crystal & symmetry & case & theory & m$_h$* (harmonic average over directions) [m0] \\
\hline
C$_{16}$H$_{10}$ZnN$_4$O$_2$ & P-1, no. 2 & 4 GPa & rVV10 & 1.779 \\